{"formula": "LiNb2O4", "sg": "Pnnm", "case": "neutral niobium monovacancy, 28-atom cell", "xc": "r2SCAN meta-GGA", "electronic density of states near the Fermi level (within about 0.4 eV) [states/eV per atom]": 0.340}
{"formula": "Pt3S2Se2Te2", "sg": "P3m1", "xc": "r2SCAN+D3(BJ)", "electronic density of states near the Fermi level (within about 0.4 eV) [states/eV per atom]": 0.258}
{"formula": "Ca3Cu2Mn2As4", "sg": "P-3m1", "case": "neutral calcium monovacancy (12-fold site), 33-atom cell", "xc": "r2SCAN meta-GGA", "electronic density of states near the Fermi level (within about 0.4 eV) [states/eV per atom]": 0.186, "total spin moment m_s of the cell [μB]": 0.000, "maximum spin magnetic moment on a single atom [μB]": 4.130}
{"formula": "CoAl6Si2", "sg": "P31m", "xc": "optB86b-vdW", "electronic density of states near the Fermi level (within about 0.4 eV) [states/eV per atom]": 0.255}
{"formula": "MgTi2Ir2Co2Al", "sg": "P-4m2", "xc": "DFT (PBEsol)", "electronic density of states near the Fermi level (within about 0.4 eV) [states/eV per atom]": 0.441, "spin polarization near the Fermi level [%]": 41.25, "maximum spin magnetic moment on a single atom [μB]": 0.585}
{"formula": "Ta2MoPd", "sg": "P4/mmm", "case": "W substituting for Ta, 1 in 16", "xc": "OFR2", "electronic density of states near the Fermi level (within about 0.4 eV) [states/eV per atom]": 0.802}
{"formula": "Ta2NbO6", "sg": "P42/mnm", "case": "neutral Ta vacancy, 36-atom cell", "xc": "HSE06 hybrid DFT", "electronic density of states near the Fermi level (within about 0.4 eV) [states/eV per atom]": 0.177}
{"formula": "Fe2Al3Si", "sg": "Fd-3m", "xc": "DFT (PBEsol)", "electronic density of states near the Fermi level (within about 0.4 eV) [states/eV per atom]": 0.601}
{"formula": "Ti2TaRh3", "sg": "P4/mmm", "xc": "vdW-DF3-opt2", "electronic density of states near the Fermi level (within about 0.4 eV) [states/eV per atom]": 0.998}
{"formula": "TiW2Mn", "sg": "P4/nmm", "xc": "rSCAN", "electronic density of states near the Fermi level (within about 0.4 eV) [states/eV per atom]": 0.581}
{"formula": "IrPt2S6", "sg": "C2/m", "case": "neutral sulfur monovacancy (next to 3 Pt), 27-atom cell", "xc": "v2-sregTM", "electronic density of states near the Fermi level (within about 0.4 eV) [states/eV per atom]": 0.408}
{"formula": "MgLa2FeSe6", "sg": "R-3", "xc": "DFT (PBEsol)", "electronic density of states near the Fermi level (within about 0.4 eV) [states/eV per atom]": 0.529, "spin polarization near the Fermi level [%]": -56.85, "maximum spin magnetic moment on a single atom [μB]": 1.331}
{"formula": "V3Cr3Mn2", "sg": "Pmmm", "case": "nickel-on-chromium substitution (next to 2 Cr and 6 V), 1 in 12", "xc": "DFT (PBEsol)", "electronic density of states near the Fermi level (within about 0.4 eV) [states/eV per atom]": 0.718}
{"formula": "Sr2Pt3AgSn4", "sg": "P-4m2", "case": "palladium-on-platinum substitution (4-fold site), 1 in 12", "xc": "r2SCAN meta-GGA", "electronic density of states near the Fermi level (within about 0.4 eV) [states/eV per atom]": 0.432}
{"formula": "Sc2Pt4AlGe", "sg": "Amm2", "case": "neutral platinum monovacancy (next to 1 Al, 2 Ge, 4 Pt and 4 Sc), 24-atom cell", "xc": "TM", "electronic density of states near the Fermi level (within about 0.4 eV) [states/eV per atom]": 0.356}
{"formula": "anticotunnite Mg2Si", "xc": "DFT-LDA", "electronic density of states near the Fermi level (within about 0.4 eV) [states/eV per atom]": 0.233}
{"formula": "La2Pd3AgGe4", "sg": "P-4m2", "case": "neutral germanium-on-palladium antisite (5-fold site), 30-atom cell", "xc": "HSE06 hybrid DFT", "electronic density of states near the Fermi level (within about 0.4 eV) [states/eV per atom]": 0.350}
{"formula": "Pt7ZnSi2", "sg": "I4/mmm", "case": "Ni substituting for Pt (11-fold site), 1 in 21", "xc": "SG4", "electronic density of states near the Fermi level (within about 0.4 eV) [states/eV per atom]": 0.443}
{"formula": "Hf5Zr2C3N4", "sg": "Cm", "case": "selenium-on-nitrogen substitution (site 3 of 4), 1 in 12", "xc": "r2SCAN+D3(BJ)", "electronic density of states near the Fermi level (within about 0.4 eV) [states/eV per atom]": 0.242}
{"formula": "CaMg5Ga2", "sg": "Immm", "case": "silicon-on-gallium substitution, 1 in 6", "xc": "DFT (PBEsol)", "electronic density of states near the Fermi level (within about 0.4 eV) [states/eV per atom]": 0.378}
{"formula": "SrPt2Cd4", "sg": "P42/mnm", "case": "nickel-on-platinum substitution, 1 in 8", "xc": "r2SCAN meta-GGA", "electronic density of states near the Fermi level (within about 0.4 eV) [states/eV per atom]": 0.366}
{"formula": "TiAl2", "sg": "I41/amd", "case": "Nb substituting for Al (next to 8 Al and 4 Ti), 1 in 16", "xc": "DFT (PBEsol)", "electronic density of states near the Fermi level (within about 0.4 eV) [states/eV per atom]": 0.522}
{"formula": "La3SmN4", "sg": "Pm-3m", "xc": "r2SCAN+SOC", "remark": "doubtful: the cells may be in different spin or electronic states, so their differences needn't come from the stated change", "electronic density of states near the Fermi level (within about 0.4 eV) [states/eV per atom]": 0.612}
{"formula": "AgInSe2", "sg": "R-3m", "case": "W substituting for In, 1 in 7", "xc": "DFT (PBEsol)", "electronic density of states near the Fermi level (within about 0.4 eV) [states/eV per atom]": 0.343}
{"formula": "Sc2Cr2CSi2", "sg": "C2/m", "xc": "mBEEF", "electronic density of states near the Fermi level (within about 0.4 eV) [states/eV per atom]": 0.407}
{"formula": "Sc3Ru2Ir", "sg": "P-3m1", "xc": "r2SCAN meta-GGA", "electronic density of states near the Fermi level (within about 0.4 eV) [states/eV per atom]": 0.578}
{"formula": "CrRh2Sn", "sg": "I4/mmm", "xc": "LDA+SOC", "electronic density of states near the Fermi level (within about 0.4 eV) [states/eV per atom]": 0.650, "maximum spin magnetic moment on a single atom [μB]": 2.540, "maximum magnitude of the site-projected orbital moment [μB]": 0.001}
{"formula": "V2WSi6", "sg": "C222", "xc": "DFT (PBEsol)", "electronic density of states near the Fermi level (within about 0.4 eV) [states/eV per atom]": 0.416}
{"formula": "IrSn", "sg": "P-3m1", "case": "Ta substituting for Sn, 1 in 18", "xc": "HSE06 hybrid DFT", "electronic density of states near the Fermi level (within about 0.4 eV) [states/eV per atom]": 0.283}
{"formula": "Y2PdAg", "sg": "Fm-3m", "case": "lead-on-silver substitution, 25% Pb", "xc": "HISS", "electronic density of states near the Fermi level (within about 0.4 eV) [states/eV per atom]": 0.524}
{"formula": "Sc3Pd2NiSn3", "sg": "P31m", "case": "antimony-on-tin substitution, 1 in 9", "xc": "HSE06 hybrid DFT", "electronic density of states near the Fermi level (within about 0.4 eV) [states/eV per atom]": 0.273}
{"formula": "Ti12In3Sn", "sg": "Pmmm", "xc": "HSE06 hybrid DFT", "electronic density of states near the Fermi level (within about 0.4 eV) [states/eV per atom]": 1.050}